Crystal	Symmetry	Case	Method	Remark	Energy of substitution [eV]
Ca5Ag2Cd	Fmmm	Mg substituting for Ag, 1 in 8	r2SCAN+SOC	doubtful: it includes the strain energy of another functional's geometry	0.88
ordered LaAg2In0.5Ga1.5	P-4m2	Si_In defect, sublattice concentration 1/4	r2SCAN	-	0.23
ordered Mg0.5Zn0.5S0.625Te0.375	P3m1	Br_Te defect (site 3 of 3), sublattice concentration 1/9	r2SCAN+D4	-	0.16
Ti2IrNiCu2Al2	P-4m2	Cd_Cu defect (site 1 of 2), sublattice concentration 1/8	rev-vdW-DF2	doubtful: it includes the strain energy of another functional's geometry	1.42
BeZnTe2	Cm	In_Zn defect (site 2 of 2), sublattice concentration 1/8	r2SCAN+rVV10	-	1.63
Y3RhSi3	P-1	Bi_Si defect (next to 1 Rh, 1 Si and 7 Y), sublattice concentration 1/12	PBEsol	-	0.74
MgZn2O3	P3m1	Li substituting for Zn (site 4 of 4), 1 in 16	PBEsol	-	0.64
Ag3PO4	R3c	Ge_P defect, sublattice concentration 1/8	PBEsol	-	3.41
Pt6Cu5	P1	Co substituting for Cu (site 4 of 5), 1 in 15	r2SCAN	-	0.25
Hg3SeTe2	Imm2	Zn_Hg defect (next to 2 Se and 2 Te), sublattice concentration 1/15	r2SCAN	-	-0.79
Pd2Sn4Sb	R-3m	Cu_Pd defect, sublattice concentration 1/8	PET-OMat-S (machine-learned potential)	-	1.06
MgCd4Zn3S8	Pm	In substituting for Cd (site 3 of 4), 1 in 8	LDA	doubtful: it includes the strain energy of another functional's geometry	0.81